Computed values

gas-phase dissociation Si(OH)2(OEt)⁻ → Si(OH)2 + OEt⁻ / ωB97M-V//ωB97X-D3(BJ) (remark: not checked against measurements) / 0 K dissociation energy 2.55 eV
polar orthorhombic (Pca21) HfO2 with Dy on 6.25% of the cation sites and compensating vacancies on 1.56% of the O sites, stress-free, one quasi-random Hf30Dy2O63 cell, single domain, axis 1 the long one and 3 along the polarization as counted from fluorite / DFT-PBEsol (remark: not checked against measurements) / piezoelectric coefficient e33 -1.29 C m⁻² / piezoelectric coefficient e31 -1.33 C m⁻² / piezoelectric coefficient e32 -1.35 C m⁻² / piezoelectric coefficient e15 -0.19 C m⁻² / piezoelectric coefficient e24 0.65 C m⁻²
wurtzite GaN with 25% Sc on the cation sublattice, zero stress, one Ga36Sc12N48 special quasirandom structure (SQS) / DFT-PBEsol (remark: the same calculation in r2SCAN+rVV10 missed its lab check) / high-frequency dielectric constant perpendicular to the c axis 6.15 / high-frequency relative permittivity ε∞ along c 6.35
germanium (Fd-3m), Cl_i at the 90° Shockley partial, Burgers vector 1/6⟨112⟩, line along ⟨110⟩, glide plane (111), core structure: glide set, with the double-period reconstruction, one defect per 16.1 Å of line / DFT-r2SCAN (remark: this method missed its lab check in Si) / binding energy to the dislocation (positive = attractive) at a Fermi level 0.02 eV above the VBM 1.61 eV / binding energy to the dislocation (positive = attractive) at a Fermi level 0.24 eV above the VBM 1.74 eV
beta-silicon nitride, Se_N defect, N 2c site on the threefold axis, +1 charge state, free-carrier scattering neglected, defect concentration 1 × 10²⁰ cm⁻³, directionally averaged / PBEsol (partly with r2SCAN force constants) + T-matrix and Boltzmann transport (remark: the same calculation in r2SCAN missed its lab check on dopants that give free carriers; the defect's scattering is probably a little low; this method makes the pure crystal's conductivity far too high) / κL (300 K, defect IFC perturbation only) 104 W/(m K)
(Ca, Hf)-codoped w-Al0.75Sc0.25N with Ca on 8.33% and Hf on 8.33% of cation sites, zero stress, one Al28Sc12Hf4Ca4N48 special quasirandom structure (SQS) / DFT-r2SCAN (remark: the same calculation in r2SCAN+rVV10 missed its lab check) / high-frequency dielectric constant perpendicular to the c axis 5.11 / high-frequency relative permittivity ε∞ along c 5.37
bare Ru(0001) versus amorphous Si3N4 with 4.3 NH2 and 4.3 NH per nm², initial uptake of bis(ethylcyclopentadienyl)ruthenium after the inhibitor chlorotrimethylsilane (100 Pa; a full layer wherever it stays), precursor at 10 Pa / transition-state theory on rev-vdW-DF2//r2SCAN+rVV10 (no better than guessing on published processes) (remark: this method missed its lab check on sticking probabilities; first steps on ideal surfaces, not a film's selectivity; one patch of a glass that a learned potential made; the slab has a lower form; this approach missed its lab check on selectivity; uptake on Ru(0001) may be too high; uptake on Si3N4 is rough) / log10 of the uptake rate ratio of Ru(0001) to Si3N4 at 150 °C 24.3 / log10 of the uptake rate ratio of Ru(0001) to Si3N4 at 250 °C 20.7 / log10 of the uptake rate ratio of Ru(0001) to Si3N4 at 350 °C 18.2
entrance complex for the HfCl3 + CH3Cl abstraction channel of the gas-phase HfCl4 + CH3 reaction, doublet state / r2SCAN-D4//ωB97X-D3(BJ) (remark: not checked against measurements; strong spin-orbit coupling is left out) / enthalpy change from the free reactants at 298 K -16.4 kJ/mol